First-principles data

## monoclinic hafnium zirconium carbide (Hf4ZrC5) (space group C2/m, #12), (110) face, 6.2 Å slab
PBEsol results
average distance from each atom to its closest neighbor: 2.120 Å
slab thickness between the outermost nuclei: 5.199 Å
shortest interatomic contact: 2.043 Å

## tetragonal scandium indium nitride (ScInN2) (space group P4/mmm, #123), (110) face, 9.0 Å slab
LDA results
CBM depth below vacuum: 3.91 eV